Calculated properties

Calculations on Ti on B's site in BN [F-43m] (charge 0, spin 1/2, about D2d symmetry, nucleus: B with 4 N at 1.56 Å, 3.62 Å from the atom with the most spin, mean of 2 alike) with r2SCAN on HSE06 geometries (remark: in a test radical the isotropic part was over 25% off the all-electron value) yield an isotropic hyperfine parameter a for ¹¹B of 0.01 MHz and a dipolar hyperfine coupling T of ¹¹B (A∥ = a_iso + 2T) of 0.50 MHz.